Calculations on an ultrathin sheet of Cl1 In2 N1 in Pmn2₁ (thickness of 2 layers) with LDA yield a calculated lowest direct bandgap of 0.963 eV.

With r2SCAN, we obtain for Zn substituting for Al (next to 3 Al, 3 Cu, 3 Ni and 1 Pt) in PtNiCuAl3 in R3m (1 in 12) a substitution energy of 0.70 eV.

With PBEsol, we obtain for Al1 As6 Ga5 in P2 a calculated largest energy gap near the Fermi level of 0.286 eV and a calculated energy gap between occupied and unoccupied states of 0.286 eV.

With PBEsol, we obtain for MgCdZnO3 in Cm a volume per atom of 13.2 Å3/atom.